Calculated properties

Compound	Theory	Remark	Result
Ga₃S₇ glass	r2SCAN+rVV10	a learned potential made the glass; this method failed its lab check; its conductivities tend to be low	κ_AF at 100 K 0.186 W/m-K; κ_AF at 150 K 0.208 W/m-K; κ_AF at 200 K 0.219 W/m-K; κ_AF at 250 K 0.225 W/m-K; κ_AF at 400 K 0.232 W/m-K; κ_AF at 500 K 0.234 W/m-K
amorphous Al58Si35Ba7 oxynitride with 40% N	r2SCAN+rVV10	a learned potential made the glass; this method failed its lab check; its conductivities tend to be low	κ_AF at 100 K 0.453 W/m-K; κ_AF at 150 K 0.713 W/m-K; κ_AF at 200 K 0.908 W/m-K; κ_AF at 250 K 1.05 W/m-K; κ_AF at 400 K 1.30 W/m-K; κ_AF at 500 K 1.38 W/m-K
germanium-tellurium-selenium glass (45 at.% Ge, 50 at.% Te and 5 at.% Se)	r2SCAN+rVV10	a learned potential made the glass; this method failed its lab check; its conductivities tend to be low	κ_AF at 600 K 0.176 W/m-K
Hf-Al-Zr-Ti-O glass (cation ratio Hf:Al:Zr:Ti = 59:18:18:5)	r2SCAN+rVV10	a learned potential made the glass; this method failed its lab check; its conductivities tend to be low	κ_AF at 600 K 1.06 W/m-K
Hf₁₃.₈Zr₁₂.₈La₈.₉O₆₀.₇N₃.₉ glass	r2SCAN+rVV10	a learned potential made the glass; this method failed its lab check; its conductivities tend to be low	κ_AF at 600 K 0.922 W/m-K
Si₀.₂₂₁B₀.₃₂₄N₀.₄₅₆:H glass (32 at.% H, mass density 2.492 g cm⁻³)	r2SCAN+rVV10	a learned potential made the glass; this method failed its lab check; its conductivities tend to be low	κ_AF at 100 K 0.399 W/m-K; κ_AF at 150 K 0.638 W/m-K; κ_AF at 200 K 0.835 W/m-K; κ_AF at 250 K 0.994 W/m-K; κ_AF at 400 K 1.31 W/m-K; κ_AF at 500 K 1.43 W/m-K
gallium-antimony-selenium glass (7 at.% Ga, 17 at.% Sb and 76 at.% Se)	r2SCAN+rVV10	a learned potential made the glass; this method failed its lab check; its conductivities tend to be low	κ_AF at 600 K 0.149 W/m-K
arsenic-tellurium-sulfur glass (5 at.% As, 45 at.% Te and 50 at.% S)	r2SCAN+rVV10	a learned potential made the glass; this method failed its lab check; its conductivities tend to be low	κ_AF at 100 K 0.133 W/m-K; κ_AF at 150 K 0.139 W/m-K; κ_AF at 200 K 0.142 W/m-K; κ_AF at 250 K 0.143 W/m-K; κ_AF at 400 K 0.145 W/m-K; κ_AF at 500 K 0.145 W/m-K
amorphous Nb50Ti50 oxide	r2SCAN+rVV10	a learned potential made the glass; this method failed its lab check; its conductivities tend to be low	κ_AF at 100 K 0.462 W/m-K; κ_AF at 150 K 0.654 W/m-K; κ_AF at 200 K 0.791 W/m-K; κ_AF at 250 K 0.890 W/m-K; κ_AF at 400 K 1.06 W/m-K; κ_AF at 500 K 1.11 W/m-K
GeTeSe₈ glass	r2SCAN+rVV10	a learned potential made the glass; this method failed its lab check; its conductivities tend to be low	κ_AF at 600 K 0.129 W/m-K
Si₀.₂₄₇C₀.₇₅₃:H glass (11 at.% H, mass density 2.117 g cm⁻³)	r2SCAN+rVV10	a learned potential made the glass; this method failed its lab check; its conductivities tend to be low	κ_AF at 600 K 1.20 W/m-K
Si₁₉.₈Al₁₈.₃O₅₂.₁N₉.₉ glass	r2SCAN+rVV10	a learned potential made the glass; this method failed its lab check; its conductivities tend to be low	κ_AF at 600 K 1.41 W/m-K
amorphous La80Ti20 oxide	r2SCAN+rVV10	a learned potential made the glass; this method failed its lab check; its conductivities tend to be low	κ_AF at 100 K 0.424 W/m-K; κ_AF at 150 K 0.558 W/m-K; κ_AF at 200 K 0.647 W/m-K; κ_AF at 250 K 0.706 W/m-K; κ_AF at 400 K 0.792 W/m-K; κ_AF at 500 K 0.817 W/m-K
Ta-Zr-Hf-O glass (cation ratio Ta:Zr:Hf = 39:38:23)	r2SCAN+rVV10	a learned potential made the glass; this method failed its lab check; its conductivities tend to be low	κ_AF at 100 K 0.412 W/m-K; κ_AF at 150 K 0.569 W/m-K; κ_AF at 200 K 0.687 W/m-K; κ_AF at 250 K 0.774 W/m-K; κ_AF at 400 K 0.918 W/m-K; κ_AF at 500 K 0.964 W/m-K
Ti-Si-Ta-O glass (cation ratio Ti:Si:Ta = 44:33:23)	r2SCAN+rVV10	a learned potential made the glass; this method failed its lab check; its conductivities tend to be low	κ_AF at 600 K 0.941 W/m-K
Ti-Si-Ta-O glass (cation ratio Ti:Si:Ta = 57:29:14)	r2SCAN+rVV10	a learned potential made the glass; this method failed its lab check; its conductivities tend to be low	κ_AF at 600 K 1.08 W/m-K
amorphous Ta53La21Si18Ti8 oxide	r2SCAN+rVV10	a learned potential made the glass; this method failed its lab check; its conductivities tend to be low	κ_AF at 100 K 0.335 W/m-K; κ_AF at 150 K 0.446 W/m-K; κ_AF at 200 K 0.528 W/m-K; κ_AF at 250 K 0.588 W/m-K; κ_AF at 400 K 0.693 W/m-K; κ_AF at 500 K 0.728 W/m-K
Ta-Bi-Zn-Ti-O glass (cation ratio Ta:Bi:Zn:Ti = 58:25:9:8)	r2SCAN+rVV10	a learned potential made the glass; this method failed its lab check; its conductivities tend to be low	κ_AF at 100 K 0.314 W/m-K; κ_AF at 150 K 0.424 W/m-K; κ_AF at 200 K 0.506 W/m-K; κ_AF at 250 K 0.566 W/m-K; κ_AF at 400 K 0.668 W/m-K; κ_AF at 500 K 0.701 W/m-K
Zr₂Al₂O₇ glass	r2SCAN+rVV10	a learned potential made the glass; this method failed its lab check; its conductivities tend to be low	κ_AF at 100 K 0.481 W/m-K; κ_AF at 150 K 0.716 W/m-K; κ_AF at 200 K 0.894 W/m-K; κ_AF at 250 K 1.02 W/m-K; κ_AF at 400 K 1.24 W/m-K; κ_AF at 500 K 1.31 W/m-K
an amorphous solid of 24.0% Y2O3, 21.0% Al2O3, 55.0% SiO2 by moles	r2SCAN+rVV10	a learned potential made the glass; this method failed its lab check; its conductivities tend to be low	κ_AF at 100 K 0.403 W/m-K; κ_AF at 150 K 0.555 W/m-K; κ_AF at 200 K 0.659 W/m-K; κ_AF at 250 K 0.734 W/m-K; κ_AF at 400 K 0.860 W/m-K; κ_AF at 500 K 0.903 W/m-K
Hf-Al-O glass (cation ratio Hf:Al = 66:34)	r2SCAN+rVV10	a learned potential made the glass; this method failed its lab check; its conductivities tend to be low	κ_AF at 100 K 0.374 W/m-K; κ_AF at 150 K 0.540 W/m-K; κ_AF at 200 K 0.675 W/m-K; κ_AF at 250 K 0.776 W/m-K; κ_AF at 400 K 0.947 W/m-K; κ_AF at 500 K 1.00 W/m-K
germanium-tellurium-selenium-sulfur glass (19 at.% Ge, 12 at.% Te, 47 at.% Se and 22 at.% S)	r2SCAN+rVV10	a learned potential made the glass; this method failed its lab check; its conductivities tend to be low	κ_AF at 100 K 0.113 W/m-K; κ_AF at 150 K 0.119 W/m-K; κ_AF at 200 K 0.122 W/m-K; κ_AF at 250 K 0.123 W/m-K; κ_AF at 400 K 0.125 W/m-K; κ_AF at 500 K 0.125 W/m-K
Hf₂₅Si₁₃.₅O₃₀.₈N₃₀.₈ glass	r2SCAN+rVV10	a learned potential made the glass; this method failed its lab check; its conductivities tend to be low	κ_AF at 100 K 0.325 W/m-K; κ_AF at 150 K 0.449 W/m-K; κ_AF at 200 K 0.548 W/m-K; κ_AF at 250 K 0.626 W/m-K; κ_AF at 400 K 0.763 W/m-K; κ_AF at 500 K 0.809 W/m-K
Ti/La-doped HfO₂ glass (13 cation % Ti and 11 cation % La)	r2SCAN+rVV10	a learned potential made the glass; this method failed its lab check; its conductivities tend to be low	κ_AF at 100 K 0.406 W/m-K; κ_AF at 150 K 0.564 W/m-K; κ_AF at 200 K 0.685 W/m-K; κ_AF at 250 K 0.773 W/m-K; κ_AF at 400 K 0.917 W/m-K; κ_AF at 500 K 0.962 W/m-K